1. CoPd$_3$Ni$_4$ (space group Pm), V$_\text{Pd}^{0}$ (next to 7 Ni and 5 Pd), 32-atom supercell, referenced to the pure elements: r2SCAN formation energy 1.5 eV